Simulation summary

monoclinic ordered W₀.₅Mo₀.₅S₁.₇₅Se₀.₂₅ (space group Cm) was studied in MACE-MPA-0+D3(BJ) (machine-learned potential), where its bulk modulus B equals 71 GPa.
cubic PbHfO3 (space group Pm-3m) was studied in r²SCAN, where its bulk modulus B equals 186 GPa. Experimentally, PbHfO3 (orthorhombic perovskite, Pbam) has a bulk modulus of 142 GPa.
Within GGA-PBEsol, Ga2AsBi (space group P-4m2) (on the lattice of Ga2AsSb) is found to have a bulk modulus B of 66 GPa.
Within PET-OMAD-S+D3(BJ) (machine-learned potential), monoclinic HfSnS₂Se₂ (space group Pm) is found to have a bulk modulus B of 43 GPa.
wurtzite AlN (space group P63mc) was studied in r²SCAN, where its bulk modulus B equals 211 GPa. Measurements on it find a bulk modulus of 209.5 GPa (wurtzite, derived from measured elastic constants).
hexagonal ordered InGa₀.₅Al₀.₅O₃ (space group P6̄m2) was studied in GGA-PBEsol, where its bulk modulus B equals 191 GPa.
orthorhombic ordered W₀.₅Mo₀.₅IrCo₂ (space group Amm2) was studied in PET-OMat-S (machine-learned potential), where its bulk modulus B equals 267 GPa.
wurtzite cadmium telluride (space group P6₃mc) was studied in r²SCAN, where its bulk modulus B equals 40 GPa. Measurements on CdTe (zincblende, F-43m) find a bulk modulus of 42 GPa.
Within GGA-PBE, cubic ordered Ga₀.₂₅Sc₀.₇₅N (space group P4̄3m) (at the lattice parameters of GaY₃N₄) is found to have a bulk modulus B of 60 GPa.
trigonal ordered InTe₀.₂₅Se₀.₂₅S₀.₅ (space group P3m1) was studied in LDA, where its bulk modulus B equals 34 GPa.
wurtzite boron phosphide (space group P6₃mc) was studied in LDA, where its bulk modulus B equals 177 GPa. When BP (F-43m) is measured, the bulk modulus is 173 GPa.
Within PET-MAD-S 1.6 (machine-learned potential), orthorhombic In₂AlNAs₂ (space group Imm2) is found to have a bulk modulus B of 82 GPa.